Calculated properties

crystal & symmetry & case & functional & remark & result \\
\hline
KNiSbBr2Cl4 & C2 & - & M05 & - & maximum local spin moment 1.605 Bohr magnetons \\
Ti4Pd2Si3Ge & Amm2 & - & WC & doubtful: it includes the strain energy of another functional's geometry & formation energy per atom -0.8 eV/atom \\
Au3InSb2 & Cmcm & uniaxially strained by +2% along [100] & BLYP & - & electronic DOS in a window of about ±0.4 eV centered on the Fermi energy 0.377 states/eV per atom \\
FeNi7B4 & Cmm2 & +1.5% [001]/[010] shear strain & AM05 & - & magnetic moment 0.1 μ_B/atom \\
YScCTe & P63mc & - & DFT-PBEsol & - & bulk modulus K 100 GPa \\
Co7Ni & P-6m2 & in the Co7Pd lattice & DFT-PBEsol & - & magnetic moment 1.5 μ_B/atom \\
half-Heusler YNiBi & - & (001) biaxial strain, ε = -1% & DFT-r2SCAN & without LO-TO splitting & highest phonon wavenumber at q = 0 (without LO–TO splitting) 188 cm⁻¹ \\
ilmenite-type ZnGeO3 & - & - & DFT-r2SCAN & - & median of the energy distribution of optical transitions 10.66 eV \\
MoMnIrGe & F-43m & -2% uniaxial strain along [001] & SevenNet-l3i5 (machine-learned potential) & - & E_strain 0.565 meV per atom; uniaxial normal stress (compression negative) -0.730 GPa \\
SnZnSe2 & I-42d & - & PBE0 & - & computed energy gap 1.6 eV \\
Co3Ni2 & P4/mmm & (110) biaxial strain, ε = +1.5% & DFT-r2SCAN & - & electronic DOS in a window of about ±0.2 eV centered on the Fermi energy 0.772 states/eV per atom; spin polarisation in the vicinity of the Fermi level -63.68 %; maximum local spin moment 1.934 Bohr magnetons \\
AuPd4In & Cmmm & - & DFT-r2SCAN & - & Debye temperature derived from elastic moduli 249.0 K \\